DFT results

According to MACE-MPA-0 (machine-learned potential), Ag3InP2O8 (space group C2/m) (+3% biaxial strain in the (001) plane, other dimensions held) has an energy relative to the unstrained cell of 13.32 meV/atom and a mean in-plane stress, positive in tension of 4.944 GPa.
At the hybrid DFT (HSE06) level, KTiSe2 (space group C2/c, #15) (on the lattice of RbTiSe2) shows a net moment of 0.2 μB per atom.